{"formula": "K2Ag2TiSe4", "sg": "C222", "xc": "B3PW91", "lowest photon energy hν with α ≥ 10 μm⁻¹ [eV]": 3.374, "R(589 nm) [%]": 17.06, "refractive index at 589 nm": 2.407, "extinction coefficient at 589 nm": 0.000, "refractive index at 193 nm": 2.025, "extinction coefficient at 193 nm": 0.856}
{"formula": "O2 Se1", "sg": "P42/mbc, tetragonal", "xc": "r2SCAN+rVV10", "lowest photon energy hν with α ≥ 10 μm⁻¹ [eV]": 4.379, "R(589 nm) [%]": 13.34, "refractive index at 589 nm": 2.151, "extinction coefficient at 589 nm": 0.000, "refractive index at 193 nm": 1.971, "extinction coefficient at 193 nm": 1.234, "measured": "refractive index = 1.76 (at 589 nm)"}
{"formula": "Cl6 Fr2 Te1", "sg": "Fm-3m, cubic", "case": "+2.4% equibiaxial strain in (110)", "xc": "MGGAC", "lowest photon energy hν with α ≥ 10 μm⁻¹ [eV]": 3.562, "R(589 nm) [%]": 9.862, "refractive index at 589 nm": 1.916, "extinction coefficient at 589 nm": 0.000, "refractive index at 193 nm": 1.775, "extinction coefficient at 193 nm": 1.906}
{"formula": "Hg1 Pb4 Se1 Te4", "sg": "I4/mmm, tetragonal", "xc": "SCAN", "lowest photon energy hν with α ≥ 10 μm⁻¹ [eV]": 1.087, "R(589 nm) [%]": 65.10, "extinction coefficient at 589 nm": 4.624, "refractive index at 193 nm": 1.168, "extinction coefficient at 193 nm": 1.177}
{"formula": "BeCu2F4", "sg": "I-42m", "xc": "PBEsol", "lowest photon energy hν with α ≥ 10 μm⁻¹ [eV]": 2.740, "R(589 nm) [%]": 10.36, "refractive index at 589 nm": 1.923, "extinction coefficient at 589 nm": 0.192, "refractive index at 193 nm": 1.600, "extinction coefficient at 193 nm": 0.455}
{"formula": "Ag2 Ca1 S4 Si1", "sg": "Pmn21, orthorhombic", "case": "+1.5% equibiaxial strain in (001)", "xc": "PBEsol", "lowest photon energy hν with α ≥ 10 μm⁻¹ [eV]": 3.015, "R(589 nm) [%]": 23.24, "refractive index at 589 nm": 2.861, "extinction coefficient at 589 nm": 0.016, "refractive index at 193 nm": 1.989, "extinction coefficient at 193 nm": 1.465}
{"formula": "ordered PbSnS0.5Te1.5", "sg": "P4mm, tetragonal", "xc": "HSE06", "lowest photon energy hν with α ≥ 10 μm⁻¹ [eV]": 1.235, "R(589 nm) [%]": 58.79, "refractive index at 589 nm": 5.436, "refractive index at 193 nm": 1.169, "extinction coefficient at 193 nm": 1.567}
{"formula": "ordered LiAl0.5Ga0.5Se2", "sg": "I-4, tetragonal", "xc": "HSE06", "lowest photon energy hν with α ≥ 10 μm⁻¹ [eV]": 4.182, "R(589 nm) [%]": 15.59, "refractive index at 589 nm": 2.305, "extinction coefficient at 589 nm": 0.000, "refractive index at 193 nm": 2.831, "extinction coefficient at 193 nm": 1.472}
{"formula": "Ge1 Pd2 S6", "sg": "C2/m, monoclinic", "xc": "rev-vdW-DF2", "lowest photon energy hν with α ≥ 10 μm⁻¹ [eV]": 1.169, "R(589 nm) [%]": 53.01, "refractive index at 589 nm": 3.974, "extinction coefficient at 589 nm": 3.015, "refractive index at 193 nm": 2.007, "extinction coefficient at 193 nm": 1.573}
{"formula": "O2 S1 Se1 Te2", "sg": "Pm, monoclinic", "case": "+2% biaxial strain in (001), no Poisson relaxation", "xc": "r2SCAN+D3(BJ)", "lowest photon energy hν with α ≥ 10 μm⁻¹ [eV]": 2.440, "R(589 nm) [%]": 33.46, "refractive index at 589 nm": 3.733, "extinction coefficient at 589 nm": 0.199, "refractive index at 193 nm": 1.072, "extinction coefficient at 193 nm": 1.652}
{"formula": "ordered Al0.75In0.25PS3Se", "sg": "P1, triclinic", "xc": "LAK", "lowest photon energy hν with α ≥ 10 μm⁻¹ [eV]": 3.713, "R(589 nm) [%]": 17.66, "refractive index at 589 nm": 2.450, "extinction coefficient at 589 nm": 0.000, "refractive index at 193 nm": 2.190, "extinction coefficient at 193 nm": 1.339}
{"formula": "Cu2 Ge1 O4 Sr1", "sg": "P3221, trigonal", "xc": "HSE06", "lowest photon energy hν with α ≥ 10 μm⁻¹ [eV]": 3.512, "R(589 nm) [%]": 14.12, "refractive index at 589 nm": 2.204, "extinction coefficient at 589 nm": 0.020, "refractive index at 193 nm": 1.944, "extinction coefficient at 193 nm": 0.696}
{"formula": "magnesium lead zinc telluride Mg2PbZnTe4", "sg": "Pm, monoclinic", "xc": "evGW0@r2SCAN", "lowest photon energy hν with α ≥ 10 μm⁻¹ [eV]": 2.844, "R(589 nm) [%]": 23.94, "refractive index at 589 nm": 2.916, "extinction coefficient at 589 nm": 0.000, "refractive index at 193 nm": 1.939, "extinction coefficient at 193 nm": 2.094}
{"formula": "cinnabar CdTe", "sg": "P3121", "case": "+2.4% shear strain between [11-20] and [0001]", "xc": "r2SCAN", "lowest photon energy hν with α ≥ 10 μm⁻¹ [eV]": 2.383, "R(589 nm) [%]": 33.68, "refractive index at 589 nm": 3.748, "extinction coefficient at 589 nm": 0.254, "refractive index at 193 nm": 1.196, "extinction coefficient at 193 nm": 2.048, "measured": "unstrained CdTe (F-43m): refractive index = 2.75 (at 1400 nm)"}
{"formula": "cesium thallium rhodium fluoride Cs2TlRhF6", "sg": "Fm-3m, cubic", "xc": "r2SCAN", "lowest photon energy hν with α ≥ 10 μm⁻¹ [eV]": 3.672, "R(589 nm) [%]": 9.322, "refractive index at 589 nm": 1.879, "extinction coefficient at 589 nm": 0.000, "refractive index at 193 nm": 1.996, "extinction coefficient at 193 nm": 0.414}
{"formula": "Cs2KRhCl6", "sg": "Fm-3m", "case": "on the lattice of Cs2AgRhCl6", "xc": "r2SCAN", "lowest photon energy hν with α ≥ 10 μm⁻¹ [eV]": 3.828, "R(589 nm) [%]": 11.13, "refractive index at 589 nm": 2.002, "extinction coefficient at 589 nm": 0.000, "refractive index at 193 nm": 1.253, "extinction coefficient at 193 nm": 0.098}
{"formula": "lithium calcium silver chloride LiCa2AgCl6", "sg": "R3, rhombohedral", "case": "at 1 GPa", "xc": "PBEsol", "lowest photon energy hν with α ≥ 10 μm⁻¹ [eV]": 4.979, "R(589 nm) [%]": 10.22, "refractive index at 589 nm": 1.940, "extinction coefficient at 589 nm": 0.000, "refractive index at 193 nm": 2.485, "extinction coefficient at 193 nm": 0.715}
{"formula": "BaLi4Sb2", "sg": "R-3m", "case": "+4.5% shear strain between [0001] and [11-20]", "xc": "GW (G₀W₀@r2SCAN)", "lowest photon energy hν with α ≥ 10 μm⁻¹ [eV]": 2.280, "R(589 nm) [%]": 31.87, "refractive index at 589 nm": 3.591, "extinction coefficient at 589 nm": 0.082, "refractive index at 193 nm": 1.099, "extinction coefficient at 193 nm": 2.128}
{"formula": "Pt1 S3 Se3 Zr2", "sg": "R3, rhombohedral", "case": "cell parameters taken from HfZr2S3Se3", "xc": "r2SCAN+D3(BJ)", "lowest photon energy hν with α ≥ 10 μm⁻¹ [eV]": 1.520, "R(589 nm) [%]": 37.30, "refractive index at 589 nm": 3.631, "extinction coefficient at 589 nm": 1.311, "refractive index at 193 nm": 1.789, "extinction coefficient at 193 nm": 1.614}
{"formula": "ordered Hf0.5Zr0.5SiO4", "sg": "P-42m, tetragonal", "case": "cell parameters taken from HfZrTi2O8", "xc": "PBEsol", "lowest photon energy hν with α ≥ 10 μm⁻¹ [eV]": 4.270, "R(589 nm) [%]": 17.76, "refractive index at 589 nm": 2.437, "extinction coefficient at 589 nm": 0.199, "refractive index at 193 nm": 2.695, "extinction coefficient at 193 nm": 0.867}
{"formula": "Al2 As5 B2 Ga1", "sg": "R3m, rhombohedral", "xc": "r2SCAN", "lowest photon energy hν with α ≥ 10 μm⁻¹ [eV]": 2.551, "R(589 nm) [%]": 32.22, "refractive index at 589 nm": 3.619, "extinction coefficient at 589 nm": 0.159, "refractive index at 193 nm": 1.623, "extinction coefficient at 193 nm": 2.928}
{"formula": "InLuGe2O7", "sg": "C2/m", "case": "on the lattice of InScGe2O7", "xc": "HSE06", "remark": "doubtful: a control may not isolate what it is meant to, or may not be quite as described", "lowest photon energy hν with α ≥ 10 μm⁻¹ [eV]": 5.971}
{"formula": "B1 Li1 Se2", "sg": "I-42d, tetragonal", "case": "ε_[001] = -1.5%, uniaxial", "xc": "r2SCAN", "lowest photon energy hν with α ≥ 10 μm⁻¹ [eV]": 4.187, "R(589 nm) [%]": 19.92, "refractive index at 589 nm": 2.612, "extinction coefficient at 589 nm": 0.000, "refractive index at 193 nm": 2.623, "extinction coefficient at 193 nm": 2.463}
{"formula": "Bi1 Ca2 Cd1 P1", "sg": "Cmc21, orthorhombic", "xc": "r2SCAN", "lowest photon energy hν with α ≥ 10 μm⁻¹ [eV]": 1.994, "R(589 nm) [%]": 38.57, "refractive index at 589 nm": 4.194, "extinction coefficient at 589 nm": 0.575, "refractive index at 193 nm": 1.085, "extinction coefficient at 193 nm": 1.874}
{"formula": "Ba2 Cd1 F2 Se2", "sg": "P-4m2, tetragonal", "case": "+1.2% shear deformation between [100] and [001]", "xc": "HSE06", "lowest photon energy hν with α ≥ 10 μm⁻¹ [eV]": 3.889, "R(589 nm) [%]": 13.89, "refractive index at 589 nm": 2.188, "extinction coefficient at 589 nm": 0.000, "refractive index at 193 nm": 2.212, "extinction coefficient at 193 nm": 1.535}
{"formula": "C2H3AuClN", "sg": "P21/m, monoclinic", "xc": "r2SCAN+D3(BJ)", "lowest photon energy hν with α ≥ 10 μm⁻¹ [eV]": 3.979, "R(589 nm) [%]": 11.16, "refractive index at 589 nm": 2.003, "extinction coefficient at 589 nm": 0.000, "refractive index at 193 nm": 1.633, "extinction coefficient at 193 nm": 0.771}
{"formula": "thallium aluminum tungsten oxide TlAlW2O8", "sg": "P-3m1, trigonal", "xc": "HSE06", "lowest photon energy hν with α ≥ 10 μm⁻¹ [eV]": 6.408, "R(589 nm) [%]": 8.398, "refractive index at 589 nm": 1.816, "extinction coefficient at 589 nm": 0.000, "refractive index at 193 nm": 2.820}
{"formula": "gamma-GeTe", "xc": "mBEEF", "lowest photon energy hν with α ≥ 10 μm⁻¹ [eV]": 0.747, "R(589 nm) [%]": 70.30, "refractive index at 589 nm": 4.183, "extinction coefficient at 589 nm": 5.428, "refractive index at 193 nm": 1.353, "extinction coefficient at 193 nm": 1.659, "measured": "GeTe (distorted rock-salt, R3m): refractive index = 6 (electronic part, low-frequency (long-wavelength) limit)"}
{"formula": "NaCl-type SnTe", "case": "uniaxial [111] strain of +1.5%, laterally clamped", "xc": "M06-2X", "lowest photon energy hν with α ≥ 10 μm⁻¹ [eV]": 2.490, "R(589 nm) [%]": 47.87, "refractive index at 589 nm": 5.491, "extinction coefficient at 589 nm": 0.000, "refractive index at 193 nm": 0.568, "extinction coefficient at 193 nm": 3.017, "measured": "unstrained SnTe (Fm-3m): refractive index = 6.5 (at 1000 nm, 298 K)"}
{"formula": "Cu1 F1 S1 Sr1", "sg": "P4/nmm, tetragonal", "case": "ε_[001] = -3.6%, uniaxial", "xc": "M08-SO", "lowest photon energy hν with α ≥ 10 μm⁻¹ [eV]": 6.036, "R(589 nm) [%]": 11.13, "refractive index at 589 nm": 2.001, "extinction coefficient at 589 nm": 0.000, "refractive index at 193 nm": 2.618, "extinction coefficient at 193 nm": 0.306}
{"formula": "titanium aluminum oxide TiAlO3", "sg": "R3m, rhombohedral", "xc": "Hartree-Fock", "lowest photon energy hν with α ≥ 10 μm⁻¹ [eV]": 14.57, "R(589 nm) [%]": 5.084, "refractive index at 589 nm": 1.582, "extinction coefficient at 589 nm": 0.000, "refractive index at 193 nm": 1.622, "extinction coefficient at 193 nm": 0.000}
{"formula": "As4 S3 Se2", "sg": "C2/c, monoclinic", "case": "ε_[100] = -2.4%, uniaxial", "xc": "r2SCAN+D3(BJ)", "lowest photon energy hν with α ≥ 10 μm⁻¹ [eV]": 1.777, "R(589 nm) [%]": 36.04, "refractive index at 589 nm": 3.769, "refractive index at 193 nm": 1.972, "extinction coefficient at 193 nm": 1.787}